Calculated properties

Calculations on ordered Ba0.5Sr0.5F (R-3m, #166) (biaxially strained by +3% in the (0001) plane, cell otherwise fixed) with BLYP (remark: without LO-TO splitting) yield a highest zone-center phonon frequency of 261 cm⁻¹.

Calculations on MoSiGe (P3_212, #153) (+0.75% isotropic strain within the (0001) plane) with DFT-PBEsol (remark: without LO-TO splitting) yield a highest zone-center phonon frequency of 357 cm⁻¹.

With PET-OMAD-S (machine-learned potential), we obtain for LaY (P-3m1, #164) (remark: without LO-TO splitting) a highest zone-center phonon frequency of 124 cm⁻¹.

With DFT-r2SCAN, we obtain for Si4GeC3 (P-43m) (+0.8% biaxial strain in the (001) plane) (remark: without LO-TO splitting) a highest zone-center phonon frequency of 659 cm⁻¹.

With DFT-r2SCAN, we obtain for AgCs5I4 (I4/mmm, #139) (remark: without LO-TO splitting) a highest zone-center phonon frequency of 71 cm⁻¹.

With DFT-PBEsol, we obtain for AlCd2LiO4 (I-42m, #121) (using the LiZn2AlO4 cell parameters) (remark: without LO-TO splitting) a highest zone-center phonon frequency of 811 cm⁻¹.

With PET-MAD-S 1.6+D3(BJ) (machine-learned potential), we obtain for HgNO2 (P21/c) (at 1.5 GPa) (remark: without LO-TO splitting) a highest zone-center phonon frequency of 1415 cm⁻¹.

With DFT-r2SCAN, we obtain for InAl3PAs3 (Pmm2) (-3% uniaxial strain along [010], other dimensions held) (remark: without LO-TO splitting) a highest zone-center phonon frequency of 436 cm⁻¹.

Calculations on CuSnAs2 (I-42d) with DFT-r2SCAN (remark: without LO-TO splitting) yield a highest zone-center phonon frequency of 234 cm⁻¹.

With DFT-PBEsol, we obtain for CoFe2Ge (P4/mmm, #123) (-0.5% isotropic strain within the (100) plane) (remark: without LO-TO splitting) a highest zone-center phonon frequency of 296 cm⁻¹.

With DFT-r2SCAN, we obtain for WLuO4 (P2/c, #13) (+0.8% isotropic strain within the (010) plane) (remark: without LO-TO splitting) a highest zone-center phonon frequency of 830 cm⁻¹.

Calculations on LiHfRhPb (F-43m) with DFT-PBEsol (remark: without LO-TO splitting) yield a highest zone-center phonon frequency of 370 cm⁻¹.

Calculations on ordered Ge0.625Si0.375 (Cm, #8) (+1% isotropic strain within the (010) plane) with DFT-PBEsol (remark: without LO-TO splitting) yield a highest zone-center phonon frequency of 396 cm⁻¹.

Calculations on Pd2MgCa2 (Immm, #71) with SevenNet-0 (machine-learned potential) (remark: without LO-TO splitting) yield a highest zone-center phonon frequency of 263 cm⁻¹.

With DFT-PBEsol, we obtain for Sn4S5 (I4/m, #87) (biaxially strained by +2.4% in the (110) plane, cell otherwise fixed) (remark: without LO-TO splitting) a highest zone-center phonon frequency of 206 cm⁻¹.

Calculations on CsSiSe3 (P-1, #2) with HISS+SOC (remark: without LO-TO splitting) yield a highest zone-center phonon frequency of 517 cm⁻¹.

With SevenNet-0 (machine-learned potential), we obtain for AlScYAg (F-43m, #216) (remark: without LO-TO splitting) a highest zone-center phonon frequency of 187 cm⁻¹.

With DFT-PBEsol, we obtain for SnAgHf (P6_3mc, #186) (remark: without LO-TO splitting) a highest zone-center phonon frequency of 192 cm⁻¹.

Calculations on NiPdGe2Si2 (R-3m, #166) (using the CoNiGe2Si2 cell parameters) with DFT-r2SCAN (remark: without LO-TO splitting) yield a highest zone-center phonon frequency of 354 cm⁻¹.

Calculations on ordered Mg0.25Zn0.75S0.5Te0.5 (C2, #5) (+1.6% uniaxial deformation along [100], cell otherwise fixed) with DFT-PBEsol (remark: without LO-TO splitting) yield a highest zone-center phonon frequency of 341 cm⁻¹.

With MACE-MPA-0 (machine-learned potential), we obtain for SnGaPt4 (P4/mmm, #123) (remark: without LO-TO splitting) a highest zone-center phonon frequency of 219 cm⁻¹.

Calculations on Ga2Se2Te (I4_1md, #109) (-4.5% isotropic strain within the (110) plane) with PET-MAD-S 1.6 (machine-learned potential) (remark: without LO-TO splitting) yield a highest zone-center phonon frequency of 294 cm⁻¹.

Calculations on AuScLa2 (P4mm, #99) with DFT-HSE06 (remark: doubtful: it relaxed to a cell whose proportions differ from the given one's by over 8%; without LO-TO splitting) yield a highest zone-center phonon frequency of 178 cm⁻¹.

With DFT-PBEsol, we obtain for GaNbF6 (R-3, #148) (remark: without LO-TO splitting) a highest zone-center phonon frequency of 657 cm⁻¹.

With DFT-HSE06, we obtain for Zr3MgAs (Pm-3m, #221) (remark: without LO-TO splitting) a highest zone-center phonon frequency of 397 cm⁻¹.

With EAM (force field), we obtain for ordered Mo0.25W0.75 (Immm, #71) (+1% isotropic strain within the (010) plane) (remark: without LO-TO splitting) a highest zone-center phonon frequency of 248 cm⁻¹.

With PET-OMAD-S+D3(BJ) (machine-learned potential), we obtain for ordered W0.25Mo0.75Se2 (P-6m2, #187) (uniaxially strained by +1.5% along [11-20]) (remark: without LO-TO splitting) a highest zone-center phonon frequency of 355 cm⁻¹.

Calculations on Sn3Ge5 (R3m) with DFT-PBEsol (remark: without LO-TO splitting) yield a highest zone-center phonon frequency of 264 cm⁻¹.

Calculations on AlGa2As3 (Pmm2, #25) with DFT-PBEsol (remark: without LO-TO splitting) yield a highest zone-center phonon frequency of 365 cm⁻¹.

Calculations on ordered Hf0.5Ti1.5Cu (P4mm, #99) with PET-OMat-S (machine-learned potential) (remark: without LO-TO splitting) yield a highest zone-center phonon frequency of 292 cm⁻¹.

With DFT-PBEsol, we obtain for Mo3V2Nb4 (P-3m1, #164) (remark: without LO-TO splitting) a highest zone-center phonon frequency of 262 cm⁻¹.

With DFT-PBEsol, we obtain for Pd3Hf5 (P4/mmm, #123) (using the Hf5Ni3 cell parameters) (remark: without LO-TO splitting) a highest zone-center phonon frequency of 191 cm⁻¹.